Calculated properties

fluorinated monoclinic HfO2(-111), with 18.3 F per nm², recoil ejection of HfF from the surface, kick along the outward normal to the group HfF as a whole, which has 3 Hf-O and 4 Hf-F bonds to the surface and whose Hf lies 1.78 Å below the highest atom, 1.31 nm² cell at 0 K, one trajectory after a recoil of 13.84 eV, the departing fragment being the kicked atoms with any ligands that hung on them, less any that have broken away
functional: r2SCAN molecular dynamics
maximum force holding the departing fragment back: 4.63 eV/Å
Δz of the departing fragment at the maximum restoring force: 1.96 Å

initially bare amorphous InGaZnO₄, with O replaced by 2 F at 0.9 per nm², recoil ejection of GaF from the surface, kick along the outward normal to the group GaF as a whole with ligands that it shared with its neighbours, which has 3 Ga-O, 1 Ga-F and 1 F-In bonds to the surface and whose Ga lies 1.48 Å below the highest atom, 1.16 nm² cell at 0 K, one trajectory after a recoil of 17.18 eV, the departing fragment being the kicked atoms with any ligands that hung on them, less any that have broken away
functional: r2SCAN molecular dynamics
remark: a learned potential made the glass
maximum force holding the departing fragment back: 5.33 eV/Å
Δz of the departing fragment at the maximum restoring force: 2.48 Å

monolayer of MoS2, then modified (S replaced by 2 O: 2.9 per nm²), recoil ejection of SO from the surface, E_recoil = 2.449 eV applied to SO as a whole along the outward surface normal, 2 S-O surface bonds, S 0.87 Å below the topmost atom, 1.40 nm² cell, 0 K, single trajectory, desorbing fragment = kicked atoms and any ligands dragged along, minus those lost
functional: r2SCAN molecular dynamics
remark: may be off, as the trajectory didn't conserve energy well
maximum force holding the departing fragment back: 2.18 eV/Å
Δz of the departing fragment at the maximum restoring force: 0.41 Å